Computed values

Formula; Case; Method; Remark; Result
Si(100)(2×1) with OH–Si–Si–H dimers all oriented the same way in the row, after F replaces 0.8 OH/nm²; recoil ejection of F from the surface, T = 0 K, cell area A = 1.18 nm², outward recoil ⊥ surface, F bound to 1 surface Si, height −0.59 Å relative to the topmost atom; DFT (r2SCAN); this method missed its lab check on differences between elements' cohesive energies; E_removal (neutral F to infinite separation, unrelaxed) 5.84 eV
clean MgO(100) surface; recoil ejection of O from the surface, topmost O, bonded to 5 Mg atoms of the slab, initial velocity along the outward normal, 1.41 nm² supercell, T = 0 K; r2SCAN+rVV10 on r2SCAN geometries; not checked against measurements; E_removal (neutral O to infinite separation, unrelaxed) 9.58 eV
Si0.5Ge0.5(100)-(2×1):H surface (initially one H per dimer atom) with HF added at a coverage of 0.8 nm⁻²; recoil ejection of GeH2 from the surface, kick along the outward normal to the group GeH2 as a whole, which has 1 Ge-Si and 1 Ge-Ge bonds to the surface and whose Ge lies 1.38 Å below the highest atom, 1.22 nm² cell at 0 K; PBEsol on r2SCAN geometries; not checked against measurements; frozen-fragment dissociation energy for loss of neutral GeH2 4.35 eV
bare α-Al2O3(0001); recoil ejection of Al from the surface, kick along the outward normal to the Al atom, which has 6 Al-O bonds to the surface and lies 1.01 Å below the highest atom, 1.37 nm² cell at 0 K; HSE06 on r2SCAN geometries; not checked against measurements; E_removal (neutral Al to infinite separation, unrelaxed) 17.15 eV
initially bare Cu(111), then modified (added Br: 4.6 per nm²); recoil ejection of Br from the surface, kick along the outward normal to the Br atom, which has 3 Br-Cu bonds to the surface and lies 0.01 Å below the highest atom, 0.66 nm² cell at 0 K; PBEsol on r2SCAN geometries; the same calculation in r2SCAN missed its lab check on differences between elements' cohesive energies; E_removal (neutral Br to infinite separation, unrelaxed) 3.40 eV
amorphous Si2N2O with 1.7 NH2, 3.4 OH and 3.4 NH per nm²; recoil ejection of NH2 from the surface, 1.18 nm² cell, 0 K, initial velocity along the outward normal given to the whole NH2 unit, which is anchored by 1 N-Si bond and whose N sits 0.66 Å below the top atom; r2SCAN+rVV10 on r2SCAN geometries; "not checked against measurements; a learned potential made the glass"; frozen-fragment dissociation energy for loss of neutral NH2 5.06 eV
(0001)-oriented beta-Si3N4 with 6.0 OH plus 6.0 NH per nm² of surface; recoil ejection of Si(OH) from the surface, whole Si(OH) group kicked along the outward surface normal, 3 Si–N bonds to the surface, group's Si atom 1.31 Å below the topmost atom, 1.50 nm² cell, 0 K; DFT (r2SCAN); not checked against measurements; frozen-fragment dissociation energy for loss of neutral Si(OH) 13.15 eV
α-quartz SiO2(10-10) with 7.6 vicinal silanols per nm²; recoil ejection of H from the surface, kick along the outward normal to the H atom, which has 1 H-O bond to the surface and is outermost, 1.31 nm² cell at 0 K; PBEsol on r2SCAN geometries; not checked against measurements; E_removal (neutral H to infinite separation, unrelaxed) 6.02 eV
bare rutile SnO2(110); recoil ejection of O from the surface, topmost O, bonded to 2 Sn atoms of the slab, initial velocity along the outward normal, 1.29 nm² supercell, T = 0 K; r2SCAN+rVV10 on r2SCAN geometries; "not checked against measurements; not converged with the k-mesh"; E_removal (neutral O to infinite separation, unrelaxed) 5.60 eV
bare Au(111); recoil ejection of Au from the surface, kick along the outward normal to the Au atom, which has 9 Au-Au bonds to the surface and is outermost, 0.87 nm² cell at 0 K; r2SCAN+rVV10 on r2SCAN geometries; the same calculation in r2SCAN missed its lab check on differences between elements' cohesive energies; E_removal (neutral Au to infinite separation, unrelaxed) 4.55 eV
amorphous HfO2 with 6.7 OH per nm², then modified (OH replaced by Cl: 0.8 per nm²); recoil ejection of Cl from the surface, momentum imparted along the outward normal to the topmost atom, Cl, held to the surface by 1 Cl-Hf bond, 1.19 nm² surface cell at 0 K; PBEsol on r2SCAN geometries; "not checked against measurements; a learned potential made the glass"; E_removal (neutral Cl to infinite separation, unrelaxed) 5.89 eV
initially clean W(110) with 10.6 F atoms added per nm²; recoil ejection of F from the surface, topmost F, bonded to 2 W atoms of the slab, initial velocity along the outward normal, 0.85 nm² supercell, T = 0 K; PBEsol on r2SCAN geometries; the same calculation in r2SCAN missed its lab check on differences between elements' cohesive energies; E_removal (neutral F to infinite separation, unrelaxed) 5.58 eV
initially bare Mo(110), then modified (added H: 3.6 per nm²); recoil ejection of Mo from the surface, kick along the outward normal to the Mo atom, which has 10 Mo-Mo and 1 Mo-H bonds to the surface and lies 1.07 Å below the highest atom, 0.84 nm² cell at 0 K; RPBE on r2SCAN geometries; the same calculation in r2SCAN missed its lab check on differences between elements' cohesive energies; E_removal (neutral Mo to infinite separation, unrelaxed) 7.22 eV
Ge(110) surface with every top-layer atom capped by a single H; recoil ejection of GeH from the surface, 1.36 nm² cell, 0 K, initial velocity along the outward normal given to the whole GeH unit, which is anchored by 3 Ge-Ge bonds and whose Ge sits 1.26 Å below the top atom; PBEsol on r2SCAN geometries; the same calculation in r2SCAN missed its lab check on differences between elements' cohesive energies; frozen-fragment dissociation energy for loss of neutral GeH 6.11 eV
bare cubic TaN(100); recoil ejection of N from the surface, kick along the outward normal to the N atom, which has 5 N-Ta bonds to the surface and is outermost, 0.77 nm² cell at 0 K; DFT (r2SCAN); "not checked against measurements; r2SCAN probably overstates the slab's magnetism"; E_removal (neutral N to infinite separation, unrelaxed) 7.42 eV
clean NiO(100) surface; recoil ejection of O from the surface, topmost O, bonded to 5 Ni atoms of the slab, initial velocity along the outward normal, 1.38 nm² supercell, T = 0 K; r2SCAN+rVV10 on r2SCAN geometries; not checked against measurements; E_removal (neutral O to infinite separation, unrelaxed) 7.05 eV
ML WSe2; recoil ejection of Se from the surface, topmost Se, bonded to 3 W atoms of the slab, initial velocity along the outward normal, 1.51 nm² supercell, T = 0 K; HSE06 on r2SCAN geometries; not checked against measurements; E_removal (neutral Se to infinite separation, unrelaxed) 5.90 eV